According to r2SCAN, Cu$_3$Si (Pmmm, #47) has a width of the energy range where the principal components of Re ε differ in sign of 0.00 eV and a mean interband ε″ (800–2500 nm) of 32.
According to r2SCAN+rVV10, Rb$_3$CaCe$_3$Se$_8$ (R-3m, #166) has an electronic DOS at the Fermi energy of 0.98 per eV per atom.
At the HSE06 level, RbAcMo$_2$O$_7$ (P4/mmm, #123) shows a calculated smallest valence-to-conduction band separation at the same k-point of 1.99 eV.
At the r2SCAN+rVV10 level, Sr$_2$HgAsP (Cmc2$_1$, #36) shows an n-type DOS effective mass of 0.14 m_0, an effective density of states in the conduction band at room temperature of 1.4e+18 cm⁻³, an E$_{CB2}$ − E$_{CB1}$ of 0.74 eV, an effective mass of a hole (m*$_h$) of 0.40 m_0, a hole DOS effective mass of 0.53 m_0 and a 300 K effective density of valence-band states N$_V$ of 9.8e+18 cm⁻³.